{"compound": "otherwise H-covered 4H-SiC(0001) with bilayer steps", "system": "reaction NH3(g) → NH2* + H* (dissociative adsorption) at two neighbouring atoms of a step's edge (bare C and bare C), 2.62 nm² cell", "method": "r2SCAN+rVV10", "zero-point correction to the activation barrier (from the adsorbed state) [eV]": -0.14, "zero-point correction to the transition-state energy (relative to the separated reactants) [eV]": 0.06, "zero-point correction to the adsorption energy before reaction [eV]": 0.20, "zero-point correction to the reaction energy (from the separated reactants to the product) [eV]": 0.14}